An O atom (bonded to 2 In and 1 Ga; 2.82 Å from the defect) at an O vacancy (charge +2; the missing O was bonded to 1 In, 1 Ga and 1 Zn; nearest metals In at 1.7 Å, Zn at 2.1 Å, Zn at 3.0 Å, Ga at 3.1 Å and Ga at 3.4 Å) in non-crystalline InGaZnO4 was studied in r2SCAN (remark: not checked against measurements; a learned potential made the glass; includes a lasting rearrangement of the glass; without the cell's charged background, about 0.2 eV higher per unit of positive charge; with the core hole its sign may differ), where its O 1s BE shift (initial state only) vs. mean O BE of the defect-free film equals 0.34 eV and its initial-state contribution to the O 1s binding energy shift, referenced to the same atom with no defect present equals -0.08 eV.